First-principles data

SnZn2O3 in I4/mmm | GGA-PBEsol | volume: 12.2 Å³/atom